Simulation summary

Crystal; Symmetry; Method; net magnetization [Bohr magnetons per atom]
SnTe3; P4/nmm, no. 129; r²SCAN; 0.00
TlNi15AlSi7O32; Cm, no. 8; r2SCAN+U; 0.00
Mn2AlC; P6_3/mmc, no. 194; r²SCAN; 0.00
MoGeSi; Pnma; DFT-LDA; 0.00